Q: What does r2SCAN-D4//ωB97X-D3(BJ) give for the gas-phase dissociative ionization e⁻ + SiMe(NH2)3 → Si(NH2)3 + CH3⁺ + 2 e⁻ (remark: not checked against measurements)?
A: The thermochemical threshold at 0 K is 13.82 eV.

Task: estimate the ωB97M-V//ωB97X-D3(BJ) result for the ionizing electron–SeO(OH)<sub>2</sub> collision producing SeO(OH) + OH⁺ + 2e in the gas phase (remark: not checked against measurements).
Answer: thermochemical threshold at 0 K 15.81 eV